When MgF2·5H2O [Pbcn] is calculated with r2SCAN+D3, the decomposition energy (negative if stable) is 28 meV per atom. We ran r2SCAN meta-GGA on Pt3Sn4 [P6_3/mmc, hexagonal] and found that its decomposition energy (negative if stable) is 46 meV per atom. We ran r2SCAN+rVV10 on KAcSn2O6 [P4/mmm, tetragonal] and found that its decomposition energy (negative if stable) is 19 meV per atom and its cohesive energy is 5.34 eV/atom. We ran r2SCAN meta-GGA on LiLaSnP2 [P2_1/m, monoclinic] and found that its decomposition energy (negative if stable) is 126 meV per atom, its cohesive energy is 3.96 eV/atom and its total DOS at the Fermi energy is 0.02 per eV per atom. When CoO [P6_3/mmc, hexagonal] is calculated with r2SCAN+U, the decomposition energy (negative if stable) is 23 meV per atom. When Rh5Be4Ge [C2/m] is calculated with r2SCAN meta-GGA, the decomposition energy (negative if stable) is 1 meV per atom and the total DOS at the Fermi energy is 0.25 per eV per atom. When Na8Fe3S8 [C2, monoclinic] is calculated with r2SCAN meta-GGA, the decomposition energy (negative if stable) is 15 meV per atom. When Y4Os3Ga5 [Amm2, orthorhombic] is calculated with r2SCAN meta-GGA, the decomposition energy (negative if stable) is 40 meV per atom and the total DOS at the Fermi energy is 0.64 per eV per atom. When ScZrN2 [P4/mmm] is calculated with r2SCAN meta-GGA, the decomposition energy (negative if stable) is -7 meV per atom and the total DOS at the Fermi energy is 0.21 per eV per atom. We ran r2SCAN+rVV10 on LiAs2O3Cl [Cm, monoclinic] and found that its decomposition energy (negative if stable) is 19 meV per atom. We ran r2SCAN meta-GGA on NpFeSi2 [P2_1/m, monoclinic] and found that its decomposition energy (negative if stable) is -18 meV per atom and its total DOS at the Fermi energy is 0.54 per eV per atom. We ran r2SCAN+U on RbMnBr3 [Cmcm, orthorhombic] and found that its decomposition energy (negative if stable) is 24 meV per atom. We ran r2SCAN meta-GGA on Fe2Co2Zn [R-3m] and found that its decomposition energy (negative if stable) is 101 meV per atom and its total DOS at the Fermi energy is 0.50 per eV per atom. We ran r2SCAN+rVV10 on Li2YAgP2 [P3m1, trigonal] and found that its decomposition energy (negative if stable) is 29 meV per atom. When Cs2WS4 [Pm] is calculated with r2SCAN+rVV10, the decomposition energy (negative if stable) is 35 meV per atom. We ran r2SCAN meta-GGA on NiTiS3 [C2/m, monoclinic] and found that its decomposition energy (negative if stable) is 26 meV per atom and its total DOS at the Fermi energy is 0.03 per eV per atom.